First-principles data

## CHCHCHCHCCHC* → CCHCHCHCCHC* + H* on Ni(111)
RPBE//rev-vdW-DF2 results
remark: not checked against measurements
energy of reaction with all species adsorbed separately: -0.09 eV

## surface reaction Si2H6* + Cl* → SiH3SiH2* + HCl* on the Si-terminated (112) surface of tetragonal MoSi2
r2SCAN+rVV10//rev-vdW-DF2 results
remark: not checked against measurements
energy of reaction with all species adsorbed separately: 0.61 eV

## a-MoO3 with 4.1 OH/nm² (Mo native oxide model), reaction Ru(acac)2(CO)2 → Ru(acac)2(CO)* + CO (Ru(acac)2(CO)2 = bis(acetylacetonato)dicarbonylruthenium), cell footprint 1.46 nm²
rev-vdW-DF2//r2SCAN+rVV10 results
remark: not checked against measurements; one patch of a glass that a learned potential made
reaction energy from the separated reactants to the separated products: 0.09 eV

## formation of SiH2SiH2* and SiH3* from SiH3SiH2SiH2* on (021)-oriented C49-TiSi2 with silicon termination (axis convention a < c < b)
r2SCAN+rVV10//rev-vdW-DF2 results
remark: not checked against measurements
energy of reaction with all species adsorbed separately: -1.56 eV

## 2×1 reconstruction of the clean Si(001) surface, reaction SiHCl(g) → SiHCl* (addition to dangling bonds; the Si atom bridges the two sites) at neighbouring atoms of two dimers in one row (bare Ge and bare Ge), cell cross-section 2.36 nm² parallel to the surface
HSE06-D3(BJ)//r2SCAN+rVV10 results
remark: not checked against measurements; a state with two lone dangling bonds may have a lower, spin-polarized form
E_rxn (product vs. separated reactants): -2.87 eV

## TiSi(210) surface reaction SiCl3N(CH3)2* → SiCl2N(CH3)2* + Cl* (Si-terminated slab, cell edges b < c < a)
r2SCAN+rVV10//rev-vdW-DF2 results
remark: not checked against measurements
energy of reaction with all species adsorbed separately: -1.35 eV

## Mo(NH2)I4(a) + H(a) → Mo(NH2)I3(a) + HI(a) step on a β-Mo2N(001) slab with both Mo and N in the terminating layer
rev-vdW-DF2 results
remark: this method puts whole depositions too far uphill; the program warned about an electronic state; close to its periodic image, so may depend on the cell's size
energy of reaction with all species adsorbed separately: 1.04 eV

## dimer-reconstructed Si(100)-(2×1) surface with each dimer atom capped by one Cl, etch step (*Ge)SiCl3 + Cl(g) → *Ge• + SiCl4(g) (Cl• breaking the last Si-Ge back bond, from the Si side; once the site has reacted with 2 Cl2; Ge in place of three of the site's Si neighbours), simulation cell with a 1.18 nm² cross-section parallel to the surface
r2SCAN+rVV10 results
remark: not checked against measurements; includes the strain of a crowded layer; other bonds change too; without the halogen atom's spin-orbit coupling
reaction energy from the separated reactants to the separated products: -4.40 eV
ΔE from separated reactants to adsorbed products, prior to desorption: -4.72 eV

## reaction Ir(Me-amd)(CO)2* → Ir(Me-amd)(CO)* + CO* on Ir(111), Me-amd: N,N'-dimethylacetamidinate
optB88-vdW//rev-vdW-DF2 results
remark: this method puts whole depositions too far uphill
energy of reaction with all species adsorbed separately: -0.37 eV

## bare β-Si3N4(0001), reaction Si2Cl6 → SiCl3* + SiCl3* (dissociative adsorption; SiCl3 = trichlorosilyl), calculated in a cell of 1.50 square nanometers
rev-vdW-DF2//r2SCAN+rVV10 results
remark: not checked against measurements; other bonds change too
energy change on forming the product from the separated reactants: -4.94 eV

## pristine Ru(0001), reaction HfI4 → HfI3* + I* at a full inhibitor layer of acetic acid (bound by AcOH → C2H3O2* + ½ H2; 7.6 per nm²), less one molecule per cell,, cell footprint 1.57 nm²
rev-vdW-DF2//r2SCAN+rVV10 results
remark: not checked against measurements
energy of the adsorbed products relative to the separated reactants: -1.80 eV

## the reaction Al(EtCp)I* → AlI* + (EtCp)* on Al/Co-terminated CoAl(110)
optB88-vdW//rev-vdW-DF2 results
remark: this method puts whole depositions too far uphill
energy of reaction with all species adsorbed separately: 0.05 eV

## dissociation of adsorbed Al(CH3CH(CH3)O)Cl into adsorbed AlCl and CH3CH(CH3)O on Al-terminated Al3Ti(110)
optB88-vdW//rev-vdW-DF2 results
remark: this method puts whole depositions too far uphill
energy of reaction with all species adsorbed separately: 0.57 eV

## the reaction CH2CNC* → CH2C* + CN* on Rh(111)
RPBE//rev-vdW-DF2 results
remark: not checked against measurements
energy of reaction with all species adsorbed separately: -0.50 eV

## pristine W(110), reaction WCl5 → WCl4* + Cl*, cell footprint 1.13 nm²
rev-vdW-DF2//r2SCAN+rVV10 results
remark: not checked against measurements
energy of the adsorbed products relative to the separated reactants: -5.73 eV

## pristine Cu(111), reaction [C2H4]H* + RuO4 → [C2H4]ORuO2(OH)* at a full inhibitor layer of iodoethane (bound by EtI → C2H5* + I*; 2.7 per nm²), cell footprint 1.48 nm²
optB88-vdW//r2SCAN+rVV10 results
remark: not checked against measurements
energy of the adsorbed products relative to the separated reactants: -2.78 eV

## the reaction Ni(CH2CHCH2)(CH2CCH2)* → Ni(CH2CHCH2)* + CH2CCH2* on Si-terminated NiSi2(111)
RPBE//rev-vdW-DF2 results
remark: this method puts whole depositions too far uphill
energy of reaction with all species adsorbed separately: -0.60 eV

## cyclo[CH(SiH)CHCHCHCH]* → cyclo[CH(Si)CHCHCHCH]* + H* on Co/Si-terminated CoSi2(110)
r2SCAN+rVV10//rev-vdW-DF2 results
remark: not checked against measurements
energy of reaction with all species adsorbed separately: -0.02 eV

## dissociation of adsorbed Al(N(CH3)2)(CH3O) into adsorbed Al(N(CH3)2) and CH3O on Al-terminated Al3Ta(110)
r2SCAN+rVV10//rev-vdW-DF2 results
remark: this method puts whole depositions too far uphill
energy of reaction with all species adsorbed separately: 0.61 eV

## the reaction CH4* → CH3* + H* on Si-terminated PtSi(011) (axes b < a < c)
optB88-vdW//rev-vdW-DF2 results
remark: not checked against measurements
energy of reaction with all species adsorbed separately: -1.03 eV

## RuF5(ad) + SiCl3(ad) → RuF4(ad) + SiCl3F(ad) on RuSi(110) (CsCl prototype, Ru/Si termination)
r2SCAN+rVV10//rev-vdW-DF2 results
remark: this method puts whole depositions too far uphill
energy of reaction with all species adsorbed separately: 0.30 eV

## SiH* → H* + Si* on Co(0001)
rev-vdW-DF2 results
remark: not checked against measurements
energy of reaction with all species adsorbed separately: -0.16 eV

## α-cristobalite SiO2(101) with 4.9 single silanols per nm², etch step (*O)3SnF + HF(g) → (*O)2SnF2···*OH (HF adding across the Sn-O back bond; Sn in place of the reacting Si atom), 1.63 nm² cell
rev-vdW-DF2//r2SCAN+rVV10 results
remark: not checked against measurements
energy of reaction (infinitely separated reactants to product): -0.72 eV

## bare α-Al2O3(0001), reaction HfCl3* → HfCl2* + Cl* (further dissociation; following HfCl4 → HfCl3* + Cl*; the grafted Hf is bonded to three O of the surface), 1.37 nm² cell
ωB97M-V//r2SCAN+rVV10 results
remark: not checked against measurements; the initial surface has a lower form
reaction energy, E(products) − E(reactants): 1.25 eV
reaction energy to the product, at the best site found: -0.43 eV

## non-crystalline Zn2SiO4, reaction Zn-O + H2O → Zn-OH + H-O of one molecule with one Zn-O bond, lowest obtained in a survey of bonds of the same type
PBE0-D3(BJ) on r2SCAN+rVV10 geometries results
remark: the same calculation in r2SCAN+rVV10 missed its lab check on reaction energies; a learned potential made the glass; the search is unsure in glasses with a metal; includes a settling of the glass itself
reaction energy relative to the gas-phase molecule and the pristine glass (negative = exothermic): -1.48 eV

## BF2* → BF* + F* on Mo(321)
rev-vdW-DF2 results
remark: not checked against measurements
energy of reaction with all species adsorbed separately: -1.16 eV

## surface reaction BO_ad → B_ad + O_ad on the Al termination of γ-TiAl(110)
optB88-vdW//rev-vdW-DF2 results
remark: not checked against measurements
energy of reaction with all species adsorbed separately: -0.36 eV

## a-HfO2 (6.7 OH/nm²), reaction Hf(NMe2)4 → HfC8H24N4(H)* (in which the surface's O-H bond parts, with what it took from the surface in brackets; Hf(NMe2)4 = tetrakis(dimethylamido)hafnium) at a full inhibitor layer of iodoethane (bound by EtI → C2H5* + I*; 1.7 per nm²), cell footprint 1.19 nm²
optB88-vdW//r2SCAN+rVV10 results
remark: not checked against measurements; one patch of a glass that a learned potential made; other bonds change too
energy of the adsorbed products relative to the separated reactants: -2.20 eV

## decomposition of adsorbed Al(N(CH3)2)3Br to adsorbed Al(N(CH3)2)2Br and adsorbed N(CH3)2 on Al3Sc(111) terminated by both Al and Sc
rev-vdW-DF2 results
remark: this method puts whole depositions too far uphill
energy of reaction with all species adsorbed separately: -0.06 eV

## the reaction CHC* → C2* + H* on Al/Ni-terminated NiAl(110)
r2SCAN+rVV10//rev-vdW-DF2 results
remark: not checked against measurements
energy of reaction with all species adsorbed separately: 0.23 eV

## a-InGaZnO4 (6.9 OH/nm²), reaction Hf(NMe2)4 → Hf(NMe2)3* + NMe2* (Hf(NMe2)4 = tetrakis(dimethylamido)hafnium), cell footprint 1.16 nm²
optB88-vdW//r2SCAN+rVV10 results
remark: not checked against measurements; one patch of a glass that a learned potential made; the slab has a lower form
energy of the adsorbed products relative to the separated reactants: -1.98 eV

## reaction Rh(acac)(CO)2* + H* → Rh(CO)2* + Hacac* on Si-terminated MnP-type RhSi(011) (axes b < a < c), Hacac: acetylacetone (enol), acac: acetylacetonate
optB88-vdW//rev-vdW-DF2 results
remark: this method puts whole depositions too far uphill
energy of reaction with all species adsorbed separately: -0.39 eV